lithium chloride (LiCl) in P4_2/mnm, No. 136, (110) surface plane, t_film = 11.6 Å
functional: GGA-PBEsol
ionization energy: 5.89 eV

ordered Si0.5Sn0.5 in I2_13, No. 199, (001) surface plane, H-capped slab of thickness 7.1 Å
functional: r2SCAN meta-GGA
ionization energy: 4.29 eV